- amorphous In60Ge26Sn14 oxide: DFT (r2SCAN) (remark: a learned potential made the glass) static relative permittivity 13.680